## PtBiSb (P213)
DFT-r2SCAN results
fraction of incident solar radiation absorbed by a flat surface: 40 %
plasmonic FOM (−Re ε/Im ε) at 633 nm: 0.00
R(633 nm): 61 %
daylight transmittance at a film thickness of 10 nm: 12 %
polarization-dependent reflectance difference (633 nm): 0 points

## LiTi5N6 (C2/m)
DFT-r2SCAN results
fraction of incident solar radiation absorbed by a flat surface: 48 %
daylight transmittance at a film thickness of 200 nm: 1 %
intermediate-to-maximum principal plasma frequency ratio: 0.78

## Heusler LuPt2In
DFT-r2SCAN results
fraction of incident solar radiation absorbed by a flat surface: 25 %
plasmonic FOM (−Re ε/Im ε) at 633 nm: 2.11
R(633 nm): 80 %
daylight transmittance at a film thickness of 10 nm: 55 %
polarization-dependent reflectance difference (633 nm): 0 points
intermediate-to-maximum principal plasma frequency ratio: 1

## Mg2Ru2Ge (I4/mmm)
DFT-r2SCAN results
fraction of incident solar radiation absorbed by a flat surface: 46 %
plasmonic FOM (−Re ε/Im ε) at 633 nm: 0.00
R(633 nm): 49 %
daylight transmittance at a film thickness of 10 nm: 26 %
polarization-dependent reflectance difference (633 nm): 8 points
avg. imaginary dielectric constant from band-to-band transitions (800–2500 nm): 18.1

## Y3Sn5Bi2 (Cmmm)
r²SCAN+rVV10 results
fraction of incident solar radiation absorbed by a flat surface: 31 %
plasmonic FOM (−Re ε/Im ε) at 633 nm: 0.38
R(633 nm): 65 %
daylight transmittance at a film thickness of 10 nm: 18 %
polarization-dependent reflectance difference (633 nm): 8 points
intermediate-to-maximum principal plasma frequency ratio: 0.82

## Pd2InAl (P4/mmm)
DFT-r2SCAN results
fraction of incident solar radiation absorbed by a flat surface: 32 %
plasmonic FOM (−Re ε/Im ε) at 633 nm: 0.25
R(633 nm): 50 %
daylight transmittance at a film thickness of 10 nm: 38 %

## CaPdBN (P4/nmm)
DFT-r2SCAN results
fraction of incident solar radiation absorbed by a flat surface: 61 %
plasmonic FOM (−Re ε/Im ε) at 532 nm: 0.00
R(532 nm): 30 %
daylight transmittance at a film thickness of 10 nm: 52 %
polarization-dependent reflectance difference (532 nm): 14 points
intermediate-to-maximum principal plasma frequency ratio: 1

## YNiRh2Si2 (Imma)
r²SCAN+rVV10 results
fraction of incident solar radiation absorbed by a flat surface: 48 %
plasmonic FOM (−Re ε/Im ε) at 633 nm: 0.03
R(633 nm): 54 %

## AuSn2P (R-3m)
r²SCAN+rVV10 results
fraction of incident solar radiation absorbed by a flat surface: 23 %
plasmonic FOM (−Re ε/Im ε) at 633 nm: 0.78
R(633 nm): 74 %
daylight transmittance at a film thickness of 10 nm: 15 %
polarization-dependent reflectance difference (633 nm): 2 points
intermediate-to-maximum principal plasma frequency ratio: 0.98

## ScZr3Ni2 (Fmm2)
DFT-r2SCAN results
fraction of incident solar radiation absorbed by a flat surface: 36 %
plasmonic FOM (−Re ε/Im ε) at 633 nm: 0.33
R(633 nm): 63 %
daylight transmittance at a film thickness of 10 nm: 22 %
polarization-dependent reflectance difference (633 nm): 5 points
avg. imaginary dielectric constant from band-to-band transitions (800–2500 nm): 56.0

## Th3Ru (I-42m)
DFT-r2SCAN results
fraction of incident solar radiation absorbed by a flat surface: 27 %
plasmonic FOM (−Re ε/Im ε) at 633 nm: 0.54
R(633 nm): 72 %
daylight transmittance at a film thickness of 10 nm: 13 %
polarization-dependent reflectance difference (633 nm): 2 points
intermediate-to-maximum principal plasma frequency ratio: 0.69

## LiNiSb (F-43m)
DFT-r2SCAN results
fraction of incident solar radiation absorbed by a flat surface: 29 %
plasmonic FOM (−Re ε/Im ε) at 555 nm: 1.10
R(555 nm): 63 %
daylight transmittance at a film thickness of 10 nm: 53 %
polarization-dependent reflectance difference (555 nm): 0 points
intermediate-to-maximum principal plasma frequency ratio: 1

## BaGa3Al2 (I4/mmm)
DFT-r2SCAN results
fraction of incident solar radiation absorbed by a flat surface: 38 %
plasmonic FOM (−Re ε/Im ε) at 300 nm: 0.78
R(300 nm): 61 %
daylight transmittance at a film thickness of 10 nm: 18 %
polarization-dependent reflectance difference (300 nm): 5 points

## ZnC5 (P-3m1)
r²SCAN+rVV10 results
fraction of incident solar radiation absorbed by a flat surface: 61 %
plasmonic FOM (−Re ε/Im ε) at 633 nm: 0.00
R(633 nm): 30 %

## SrRhSi (Pnma)
DFT-r2SCAN results
fraction of incident solar radiation absorbed by a flat surface: 49 %
plasmonic FOM (−Re ε/Im ε) at 633 nm: 0.15
R(633 nm): 50 %
daylight transmittance at a film thickness of 10 nm: 37 %
polarization-dependent reflectance difference (633 nm): 15 points
avg. imaginary dielectric constant from band-to-band transitions (800–2500 nm): 28.3

## CaBi2 (Cmcm)
DFT-r2SCAN results
fraction of incident solar radiation absorbed by a flat surface: 35 %
daylight transmittance at a film thickness of 200 nm: 0.0 %
intermediate-to-maximum principal plasma frequency ratio: 0.96